r²SCAN with HSE06 band edges gives Co on Mg's site in Mg2ZnP2 [P3m1] (site 1a at 0 0 0) (remark: further charges may be stable) a ZPL position for hole capture by a center of charge -1 of 1.12 eV, a reorganization energy for hole capture by the q = -1 defect of 0.41 eV, an average phonon energy for hole capture in charge state -1 of 27 meV, a lower-bound estimate of the Huang–Rhys parameter S for hole trapping in charge state -1 of 15.2, a classical energy barrier for hole capture by multiphonon emission at charge -1 of 0.31 eV and a vertical emission energy for radiative hole capture by the -1 state of 0.71 eV.
r²SCAN with HSE06 band edges predicts that a substitutional N impurity at the O site in ferroelectric SrBi₂Nb₂O₉ (8b (0.08, 0.48, 0.2)) (remark: further charges may be stable) has a zero-phonon line energy E_ZPL for capture of an electron by the defect with charge 0 of 2.40 eV, a lattice relaxation energy for electron capture by the 0 charge state of 1.02 eV, an average phonon energy for electron capture in charge state 0 of 61 meV, a lower-bound Huang-Rhys factor for capture of an electron by the defect with charge 0 of 16.8, a classical energy barrier to non-radiative electron capture by the defect in charge state 0 of 0.47 eV and a luminescence band maximum for radiative capture of an electron by the defect with charge 0 of 1.38 eV.